First-principles data

zeta′-Au₅Sn, Pd(Sn) defect, 1 in every 4 substituted by PBEsol+DMFT -> maximum dynamically screened moment of a d shell in the paramagnetic state 0.021 μB, highest instantaneous on-site magnetic moment of the d electrons 0.615 μB
triclinic MnSb₂S₄ (P-1), P(S) defect (site 4 of 4), 1 in every 16 substituted by PBEsol+DMFT (remark: not the ground state) -> maximum dynamically screened moment of a d shell in the paramagnetic state 4.756 μB, highest instantaneous on-site magnetic moment of the d electrons 4.782 μB
Cu2Sb-type MnAlGe (P4/nmm) by PBEsol+DMFT -> maximum dynamically screened moment of a d shell in the paramagnetic state 1.790 μB, highest instantaneous on-site magnetic moment of the d electrons 2.479 μB
tetragonal TiVPt₆ (P4/mmm) by PBEsol+DMFT -> maximum dynamically screened moment of a d shell in the paramagnetic state 1.581 μB, highest instantaneous on-site magnetic moment of the d electrons 2.301 μB
cubic TaFe₄Au (F-43m), Cd(Au) defect, 1 in every 4 substituted by PBEsol+DMFT -> maximum dynamically screened moment of a d shell in the paramagnetic state 1.356 μB, highest instantaneous on-site magnetic moment of the d electrons 2.161 μB
rhombohedral MgV₂ZrO₆ (R3) by PBEsol+DMFT -> maximum dynamically screened moment of a d shell in the paramagnetic state 1.929 μB, highest instantaneous on-site magnetic moment of the d electrons 2.140 μB
tetragonal Pd₂Ge (I4/mmm), Va(Ge)× defect, 24-atom supercell by PBEsol+DMFT -> maximum dynamically screened moment of a d shell in the paramagnetic state 0.016 μB, highest instantaneous on-site magnetic moment of the d electrons 0.754 μB
TiTaN (P3m1) by PBEsol+DMFT -> maximum dynamically screened moment of a d shell in the paramagnetic state 0.056 μB, highest instantaneous on-site magnetic moment of the d electrons 1.487 μB
Ti2WRh, (110) film, about 9 Å thick, with Zr for the outermost Ti by PBEsol+DMFT -> maximum dynamically screened moment of a d shell in the paramagnetic state 0.062 μB, highest instantaneous on-site magnetic moment of the d electrons 1.569 μB, mass enhancement m*/m 1.040
chalcopyrite AgAlSe₂ (I-42d), Pd(Ag) defect, 1 in every 10 substituted by PBEsol+DMFT -> maximum dynamically screened moment of a d shell in the paramagnetic state 0.726 μB, highest instantaneous on-site magnetic moment of the d electrons 0.911 μB
tetragonal TiVS₄ (I4₁md) by PBEsol+DMFT -> maximum dynamically screened moment of a d shell in the paramagnetic state 0.568 μB, highest instantaneous on-site magnetic moment of the d electrons 1.873 μB, mass enhancement m*/m 1.397
tetragonal SrRh₂Sn₂ (I4/mmm), (1 0 1) facet, 4.1 Å slab by PBEsol+DMFT -> maximum dynamically screened moment of a d shell in the paramagnetic state 0.079 μB, highest instantaneous on-site magnetic moment of the d electrons 1.114 μB, mass enhancement m*/m 1.101
chalcostibite CuSbS₂, Ti(Cu) defect, x_Ti = 12.5% by PBEsol+DMFT -> maximum dynamically screened moment of a d shell in the paramagnetic state 0.314 μB, highest instantaneous on-site magnetic moment of the d electrons 1.581 μB
orthorhombic Zn₃V₂O₈ (Cmce) by PBEsol+DMFT -> maximum dynamically screened moment of a d shell in the paramagnetic state 0.015 μB, highest instantaneous on-site magnetic moment of the d electrons 1.478 μB
tetragonal Zr₂Nb (P4/nmm) by PBEsol+DMFT -> maximum dynamically screened moment of a d shell in the paramagnetic state 0.147 μB, highest instantaneous on-site magnetic moment of the d electrons 1.751 μB, mass enhancement m*/m 1.037
orthorhombic Mg₂VO₃ (Immm) by PBEsol+DMFT -> maximum dynamically screened moment of a d shell in the paramagnetic state 2.907 μB, highest instantaneous on-site magnetic moment of the d electrons 2.983 μB
orthorhombic Ca₂MnO₄ (Pbam) by PBEsol+DMFT -> maximum dynamically screened moment of a d shell in the paramagnetic state 3.017 μB, highest instantaneous on-site magnetic moment of the d electrons 3.209 μB
tetragonal Cu₃FeS₄ (I-42m), Ga(Fe) defect, 1 in every 4 substituted by PBEsol+DMFT -> maximum dynamically screened moment of a d shell in the paramagnetic state 2.448 μB, highest instantaneous on-site magnetic moment of the d electrons 2.829 μB
hexagonal CaRh₃Ge₂ (P6/mmm) by PBEsol+DMFT -> maximum dynamically screened moment of a d shell in the paramagnetic state 0.024 μB, highest instantaneous on-site magnetic moment of the d electrons 1.130 μB, mass enhancement m*/m 1.079
tetragonal NbPt₅Pd₂ (I4/mmm) by PBEsol+DMFT -> maximum dynamically screened moment of a d shell in the paramagnetic state 0.062 μB, highest instantaneous on-site magnetic moment of the d electrons 1.692 μB
cubic FeIrMnAl (F-43m) by PBEsol+DMFT -> maximum dynamically screened moment of a d shell in the paramagnetic state 2.605 μB, highest instantaneous on-site magnetic moment of the d electrons 3.051 μB
cubic NiSi₂ (Fm-3m), Rh(Si) defect, 1 in every 32 substituted by PBEsol+DMFT -> maximum dynamically screened moment of a d shell in the paramagnetic state 0.033 μB, highest instantaneous on-site magnetic moment of the d electrons 1.116 μB
tetragonal PrCoGe₃ (I4mm), (1 0 0) facet, 4.2 Å slab by PBEsol+DMFT -> maximum dynamically screened moment of a d shell in the paramagnetic state 0.415 μB, highest instantaneous on-site magnetic moment of the d electrons 1.447 μB, mass enhancement m*/m 1.409
LN-type ZnTiO₃, Mo(Zn) defect, 1 in every 8 substituted by PBEsol+DMFT -> maximum dynamically screened moment of a d shell in the paramagnetic state 1.884 μB, highest instantaneous on-site magnetic moment of the d electrons 2.268 μB